MACE-MPA-0 (machine-learned potential) run on cubic Bi2 Lu6 O1 (Fm-3m, cubic) finished: shear modulus (VRH average) = 8.62 GPa, isotropic Young's modulus in the Voigt–Reuss–Hill (VRH) scheme = 24.21 GPa, stiffness matrix element C11 = 47.84 GPa, stiffness matrix element C12 = 39.80 GPa, stiffness matrix element C44 = 14.27 GPa, Poisson's ratio (Hill) = 0.405
OFR2 run on rhombohedral Fe8 Zn1 Zr3 (R3m, rhombohedral), spins ferromagnetic (remark: doubtful: it includes the strain energy of another functional's geometry) finished: E_f = -0.21 eV per atom
PET-OMat-S (machine-learned potential) run on tetragonal Al4 Co1 Ni1 Rh2 (P4mm, tetragonal) finished: stiffness matrix element C44 = 113.6 GPa, Poisson's ratio (Hill) = 0.286, polycrystalline P-wave velocity = 6.440 km/s, transverse acoustic velocity vT in polycrystalline form = 3.528 km/s, θD from the mean sound velocity = 501.8 K
DFT (r2SCAN) run on trigonal Co5 Ge1 (P-3m1, trigonal), at 5 GPa finished: relative change in volume ΔV/V0 = -2.453 %
DFT (PBEsol) run on orthorhombic Ag1 Ba2 Co1 N2 (Pmmm, orthorhombic) finished: density of states within about 0.4 eV of the Fermi energy = 0.496 states/eV per atom, maximum atom-resolved spin moment = 0.896 Bohr magnetons
SevenNet-l3i5 (machine-learned potential) run on tetragonal F1 H1 Hg1 (P4/nmm, tetragonal) finished: V/N = 12.3 Å³ per atom
DFT (r2SCAN) run on orthorhombic Ba1 Cu1 Sc1 Se3 (Cmcm, orthorhombic), +1.5% uniaxial strain along [100] finished: V/N = 24.4 Å³ per atom
rVV10 run on triclinic C14H4S12 (P-1, triclinic), +1.2% biaxial strain in the (010) plane (remark: doubtful) finished: harmonic mean of the directional hole effective masses = 1.653 m_0
r2SCAN+D3(BJ) run on tetragonal Cd1 O4 Sn3 (I4mm, tetragonal) finished: V/N = 16.5 Å³ per atom
TM run on monoclinic ordered Sn0.5Ge0.5Se (C2/m, monoclinic), +2% uniaxial strain along [0001] finished: V/N = 24.0 Å³ per atom
r2SCAN+rVV10 run on orthorhombic Ge2 Hf1 Si1 (Amm2, orthorhombic) finished: density of states within about 0.2 eV of the Fermi energy = 0.442 states/eV per atom
DFT (r2SCAN) run on monoclinic Ag4 Nb1 (C2/m, monoclinic) finished: density of states within about 0.4 eV of the Fermi energy = 0.741 states/eV per atom